Calculated properties

With r2SCAN on r2SCAN+rVV10 geometries, we obtain for a surface Mo atom (bonded to 10 Mo, and to F and S of the adsorbate; level with the adsorbate-free surface's top heavy atom; one of 3 alike) beside reacted SF6 (split into S (on Mo) and 6 × F (on Mo)) on bare Mo(110) (coverage 0.89 per nm²) (remark: other products may be lower) a Bader effective charge of molybdenum in the ground state of 0.39 e, a final-state partial charge on Mo from Bader analysis, including the charge of the core hole of -0.05 e and a spread of initial-state Mo 3d5/2 binding-energy shifts over like sites (maximum minus minimum) of 0.14 eV.